First-principles data

Crystal; Symmetry; Theory; Remark; Result
trigonal silver fulminate (AgNCO); -; PBEsol; without LO-TO splitting; highest optical phonon frequency at Γ 2147 cm-1
As₄S₃O; P1; mBEEF; -; calculated lowest direct bandgap 0.920 eV
Al₃NP₂; P4̄m2; r2SCAN; -; volume per atom 16 Å³ per atom
Al₅As₄Sb; I4̄; PBEsol; -; low-frequency dielectric constant 12